Computed values

We ran PET-OMAD-S (machine-learned potential) on Li₂HgI₄ (P4̄2m, tetragonal) (remark: without LO-TO splitting) and found that its maximum zone-center phonon frequency (no LO-TO splitting) is 308 cm⁻¹.
We ran r²SCAN on ZnAlBO4 (I-4) (+1.6% biaxial strain in the (001) plane, other dimensions held) (remark: without LO-TO splitting) and found that its maximum zone-center phonon frequency (no LO-TO splitting) is 911 cm⁻¹.
When Hf₂Pd₃Ag (P4mm, tetragonal) is calculated with BEEF-vdW (remark: without LO-TO splitting), the maximum zone-center phonon frequency (no LO-TO splitting) is 179 cm⁻¹.
We ran r²SCAN on Ba₂HfS₄ (I4/mmm, tetragonal) (-2.25% biaxial strain in the (001) plane, other dimensions held) (remark: without LO-TO splitting) and found that its maximum zone-center phonon frequency (no LO-TO splitting) is 410 cm⁻¹.
We ran MEAM (force field) on L12 TiCo3 (Pm-3m) (+2.4% biaxial strain in the (110) plane, other dimensions held) (remark: without LO-TO splitting) and found that its maximum zone-center phonon frequency (no LO-TO splitting) is 269 cm⁻¹.
When SrY₂F₈ (C2/m, monoclinic) (-1% uniaxial strain along [001]) is calculated with r²SCAN (remark: without LO-TO splitting), the maximum zone-center phonon frequency (no LO-TO splitting) is 458 cm⁻¹.
We ran HSE on Ta2Ga (P63/mmc) (remark: without LO-TO splitting) and found that its maximum zone-center phonon frequency (no LO-TO splitting) is 238 cm⁻¹.
When YPb₂ (Cmcm, orthorhombic) (+1.5% biaxial strain in the (100) plane) is calculated with DFT-LDA (remark: without LO-TO splitting), the maximum zone-center phonon frequency (no LO-TO splitting) is 157 cm⁻¹.